{"formula": "NaSr₂IrO₆", "sg": "#14", "xc": "r2SCAN", "largest site-resolved magnetic moment [Bohr magnetons]": 0.74, "magnetisation μ_0M [T]": 0.00, "energetic preference for ferromagnetism over the lowest-lying alternative ordering [meV per magnetic atom]": -5}
{"formula": "MnCo₂Pt₃", "sg": "#65", "xc": "r2SCAN", "largest site-resolved magnetic moment [Bohr magnetons]": 3.92, "magnetisation μ_0M [T]": 0.00, "unsigned degree of spin polarisation at E_F [%]": 0.00, "energetic preference for ferromagnetism over the lowest-lying alternative ordering [meV per magnetic atom]": -20}
{"formula": "RhV₃S₄", "sg": "#12", "xc": "r2SCAN", "largest site-resolved magnetic moment [Bohr magnetons]": 2.24, "magnetisation μ_0M [T]": 0.00}
{"formula": "VMn₅RhIr₅Pd", "sg": "#107", "xc": "r2SCAN", "largest site-resolved magnetic moment [Bohr magnetons]": 3.81, "magnetisation μ_0M [T]": 0.00, "unsigned degree of spin polarisation at E_F [%]": 0.00, "energetic preference for ferromagnetism over the lowest-lying alternative ordering [meV per magnetic atom]": -184}
{"formula": "Ce₃Y₅O₁₃", "sg": "#148", "xc": "r2SCAN", "remark": "the magnetic order is undecided", "largest site-resolved magnetic moment [Bohr magnetons]": 0.33, "magnetisation μ_0M [T]": 0.04, "energetic preference for ferromagnetism over the lowest-lying alternative ordering [meV per magnetic atom]": 0.0}
{"formula": "Pb₇MoS₂₄", "sg": "#6", "xc": "r2SCAN+rVV10", "remark": "the magnetic order is undecided", "largest site-resolved magnetic moment [Bohr magnetons]": 1.19, "magnetisation μ_0M [T]": 0.03, "energetic preference for ferromagnetism over the lowest-lying alternative ordering [meV per magnetic atom]": -4}
{"formula": "Cu₂Mn₂Mo₃O₁₂", "sg": "#19", "xc": "r2SCAN+U", "largest site-resolved magnetic moment [Bohr magnetons]": 4.20, "magnetisation μ_0M [T]": 0.00, "energetic preference for ferromagnetism over the lowest-lying alternative ordering [meV per magnetic atom]": -37.1}
{"formula": "Cu₂Al₂O₅", "sg": "#33", "xc": "r2SCAN+U", "largest site-resolved magnetic moment [Bohr magnetons]": 0.68, "magnetisation μ_0M [T]": 0.00, "energetic preference for ferromagnetism over the lowest-lying alternative ordering [meV per magnetic atom]": -2}
{"formula": "V4O9", "sg": "C2/m", "xc": "r2SCAN", "remark": "the magnetic order is undecided", "largest site-resolved magnetic moment [Bohr magnetons]": 0.59, "magnetisation μ_0M [T]": 0.16, "unsigned degree of spin polarisation at E_F [%]": 100, "energetic preference for ferromagnetism over the lowest-lying alternative ordering [meV per magnetic atom]": 1}
{"formula": "Y₃MnAl₄O₁₂", "sg": "#73", "xc": "r2SCAN+U", "remark": "the magnetic order is undecided", "largest site-resolved magnetic moment [Bohr magnetons]": 3.38, "magnetisation μ_0M [T]": 0.21, "energetic preference for ferromagnetism over the lowest-lying alternative ordering [meV per magnetic atom]": 0.0}
{"formula": "NaCu₂O₄", "sg": "#13", "xc": "r2SCAN", "largest site-resolved magnetic moment [Bohr magnetons]": 0.29, "magnetisation μ_0M [T]": 0.00, "energetic preference for ferromagnetism over the lowest-lying alternative ordering [meV per magnetic atom]": -3}
{"formula": "Ba₆GeO₂", "sg": "#12", "xc": "r2SCAN+rVV10", "remark": "the magnetic order is undecided", "largest site-resolved magnetic moment [Bohr magnetons]": 0.05, "magnetisation μ_0M [T]": 0.00, "unsigned degree of spin polarisation at E_F [%]": 69}
{"formula": "Ag2TiSbSe4", "sg": "Imma", "xc": "r2SCAN+rVV10", "remark": "the magnetic order is undecided", "largest site-resolved magnetic moment [Bohr magnetons]": 0.92, "magnetisation μ_0M [T]": 0.07, "unsigned degree of spin polarisation at E_F [%]": 95, "energetic preference for ferromagnetism over the lowest-lying alternative ordering [meV per magnetic atom]": 0.0}
{"formula": "Ag(BF₄)F₂", "sg": "#12", "xc": "r2SCAN+rVV10", "largest site-resolved magnetic moment [Bohr magnetons]": 0.64, "magnetisation μ_0M [T]": 0.00, "energetic preference for ferromagnetism over the lowest-lying alternative ordering [meV per magnetic atom]": -79}
{"formula": "Ni₂Pt₃", "sg": "#83", "xc": "r2SCAN", "largest site-resolved magnetic moment [Bohr magnetons]": 0.98, "magnetisation μ_0M [T]": 0.49, "unsigned degree of spin polarisation at E_F [%]": 60, "energetic preference for ferromagnetism over the lowest-lying alternative ordering [meV per magnetic atom]": 33}
{"formula": "MnTa₃N₄", "sg": "#63", "xc": "r2SCAN+rVV10", "largest site-resolved magnetic moment [Bohr magnetons]": 3.41, "magnetisation μ_0M [T]": 0.00, "unsigned degree of spin polarisation at E_F [%]": 0.00, "energetic preference for ferromagnetism over the lowest-lying alternative ordering [meV per magnetic atom]": -38.9}